First-principles data

We ran r²SCAN on the Te 3d core level of HfTe3 (P21/m) (reference: NiTe2, in space group 164) and found that its core-level binding energy referenced to the Fermi level is 572.13 eV, its core-level shift is -0.49 eV, its initial-state contribution to the core-level shift is -0.89 eV and its final-state contribution to the core-level shift is 0.39 eV.